Calculations on a native nitrogen interstitial next to aluminum replacing gallium (N(i)–Al(Ga)) in wurtzite gallium(III) nitride (charge 0, spin 1/2, about C1 symmetry, nucleus: Ga with 4 N at 1.91 to 1.96 Å, 4.42 Å from the atom with the most spin) with PBEsol on HSE06 geometries yield a ⁶⁹Ga quadrupole coupling constant of 6.55 MHz and a spin-up minus spin-down electron count in the atom's Voronoi cell of 0.003 electrons.